With DFT (r2SCAN), we obtain for CsRbK4Te2H2 (space group I4/mmm, tetragonal) (under uniaxial strain of -3% in the [110] direction) a volume of 33 Å³/atom.
Calculations on AgInSeTe (space group Cc, monoclinic) with MACE-MPA-0+D3(BJ) (machine-learned potential) yield an elastic Debye temperature of 148.0 K.
With DFT (r2SCAN), we obtain for strontium gallium nitride (SrGaN) (space group P4/nmm, tetragonal) (under uniaxial strain of -2% in the [100] direction) a density of states within about 0.2 eV of the Fermi level of 0.166 states/eV per atom, an energy relative to the unstrained cell of 2.131 meV/atom and a uniaxial stress, positive in tension of -1.879 GPa.
With DFT (r2SCAN), we obtain for Cs2CdZnP2 (space group P-6m2) a volume of 31 Å³/atom.
With hybrid DFT (HSE06), we obtain for Li2Nb2Se3S (space group P3m1) (+1.5% uniaxial strain along [11-20]) a volume of 17 Å³/atom.
Calculations on intermetallic Ru2Rh (space group C2/c, monoclinic) (lattice fixed to that of Ru2Ni) with DFT (PBEsol) yield a resistivity at 300 K of 7 μΩ cm.
Calculations on intermetallic TiRhPtAu (space group Pmmm, orthorhombic) (lattice fixed to that of ZrRhPtAu) with DFT (PBEsol) yield a computed band gap of 0.0 eV.
With hybrid DFT (HSE06), we obtain for H2Pb2SOI2 (space group Cm) a computed band gap of 2.6 eV.